Q: What does r2SCAN meta-GGA give for a Zn atom (bonded to 5 O at 1.97 to 2.19 Å) in In-Zn-O in the amorphous phase (In:Zn at. ratio 2:1) (defect-free, melt-quenched sample 5) (remark: such values missed their lab check; a learned potential made the glass; the sign means little, as η is near 1)?
A: The nuclear quadrupole coupling constant C_Q of ⁶⁷Zn is -14.4 MHz and the EFG asymmetry parameter η is 0.96.

Q: What does PBEsol on r²SCAN geometries give for vacancy-mediated Sc diffusion in CuAl2 (No. 140) (Al-site species + V_Al pair, chemical-potential range cut off by elemental precipitation or spontaneous vacancies, stability against other compounds not imposed) (remark: the same calculation in r2SCAN missed its lab check; an upper bound; diffusion in real samples may be far faster)?
A: The activation energy of diffusion with equilibrium vacancies, Cu-rich is 1.75 eV and the activation energy of diffusion with equilibrium vacancies, Al-rich is 2.01 eV.

Q: What does r²SCAN+rVV10 on r²SCAN geometries give for an extra Ru atom in amorphous SnO2 (charge +4, mean over cells) (remark: not checked against measurements; a learned potential made the glass; charge or spin leaves the guest in some cells; an electronic state is unsure; a saddle is unconfirmed; a lower path may be missing)?
A: The barrier to diffuse 10 Å from its lowest-energy site is 8.17 eV.

Q: What does RPBE on r²SCAN geometries give for interstitial Cu in TiSi (Pnma) (remark: not checked against measurements)?
A: The Cu defect formation energy (reference: elemental bulk Cu) is 2.57 eV.

Task: estimate the r²SCAN+rVV10 result for the etch step *NH2 + *NH → *N + NH3(g) (NH3 forming from NH2 and a neighbouring NH; once the site has reacted with 3 HBr) on adsorbate-free β-Si3N4(0001) (in-plane cell area of 1.50 nm²) (remark: the surface is metastable, as it has a lower form; charges from the smooth valence density).
Answer: net Bader charge on the H atom involved in the reaction at the transition state 0.52 e

Q: What does rev-vdW-DF2 give for the band of the skeletal bend at N bonded to two C and Ge (mixed with the Ge-N stretch of N bonded to two C and Ge; motion of the slab's own bonds; one mode per cell) at the reacting site after the step SiMe3(NMe2) → SiMe3* + NMe2* on pristine Ge(100) in the p(2×2) asymmetric-dimer structure (simulation cell of 1.3 nm²) (remark: the product may have lower forms)?
A: The band position (harmonic approximation) is 335 cm^-1.

Q: What does DD-PBE0 on r²SCAN geometries give for Rh_i in amorphous Zn2SiO4 (charge +1, Fermi level at the gap centre, ⟨lowest-energy site⟩ averaged over the simulation cells) (remark: not checked against measurements; a learned potential made the glass)?
A: The E_sol vs. isolated Rh atom is -3.41 eV.

Task: estimate the HSE06-D3//r²SCAN+rVV10 result for GaMe3 adsorbed on α-cristobalite SiO2(101) with 4.9 OCH3 per nm² (coverage 0.61 per nm², reacted: split into GaC2H6 (on O) and C2H6 (with CH3 from the surface, unbound), 1 Ga-C bond opened) (remark: not checked against measurements; other products may be lower).
Answer: E_ads for reactive adsorption from the gas phase (negative if exothermic) -2.27 eV

Task: estimate the r²SCAN ΔSCF on r²SCAN+rVV10 geometries result for an O atom (in C3H9O3Sn; bonded to C and Sn; one of 2 alike) of the adsorbed product of the step O-H* + Sn(OMe)4 → O-Sn(OMe)3* + MeOH on hydroxylated wurtzite ZnO(0001) (5.6 bridging OH/nm²) (surface coverage 0.92 nm⁻²) (remark: not checked against measurements; the slab has an unscreened polarization field; the product may have lower forms).
Answer: core-level O 1s binding-energy shift (relative to O bonded to C and Sn in gaseous Sn(OMe)4) -3.13 eV, initial-state part of the O 1s shift (relative to O bonded to C and Sn in gaseous Sn(OMe)4) -1.95 eV and final-state (screening) part of the O 1s shift (relative to O bonded to C and Sn in gaseous Sn(OMe)4) -1.18 eV

Task: estimate the optB88-vdW//rev-vdW-DF2 result for the reaction Zr(CH3)* → Zr* + CH3* on Al-terminated D023-ZrAl3(110) (remark: the same calculation in rev-vdW-DF2 missed its lab check; the saddle has no imaginary mode on a rigid slab).
Answer: activation barrier relative to the adsorbed reactant 0.88 eV

Task: estimate the optB88-vdW on rev-vdW-DF2 geometries result for an ordered monolayer of the thiol C4H10S (R-SH → RS* + ½ H2, R = butyl) on bare (110)-oriented NiAl surface (remark: this kind of calculation missed its lab check).
Answer: packing density with the lower energy per molecule (3.46 vs. 4.33) 4.33 molecules/nm²

Q: What does TASK give for a threefold-coordinated N with a dangling bond (bonded to three Ga) near the Si3N4/GaN(1-100) interface (0.8 Å from interface 1 on the GaN side) (remark: one site in one model; shallow levels aren't counted; the carrier is trapped on other atoms nearby)?
A: The lowest-energy charge state with the Fermi level at the GaN valence band edge is 1 e and the stable charge state at the CBM of GaN is -1 e.